Simulation summary

Compound & Space group & Case & Method & Result \\
\hline
tetragonal Mo$_2$ZrHfGe$_2$ & I4mm, No. 107 & - & PBEsol & C$_{33}$ 315.1 GPa; C$_{44}$ 72.20 GPa; ν$_H$ 0.375 \\
hexagonal ZrTe & P-6m2, No. 187 & ε_[11-20] = +1.5%, uniaxial & WC & D(E) averaged from about 0.2 eV below to about 0.2 eV above E$_F$ 0.171 states/eV per atom; Fermi velocity averaged over the Fermi surface 2.575 10⁵ m/s; ΔE vs. the undeformed cell 1.503 meV per atom; uniaxial stress (tension positive) 1.368 GPa \\
CaPtSiGe2 & I4mm & - & r²SCAN & bulk resistivity at room temperature 22.6 micro-ohm cm \\
tetragonal TiFe$_4$Si$_3$ & P4/mmm, No. 123 & - & HSE06 & heat of formation -0.17 eV/atom \\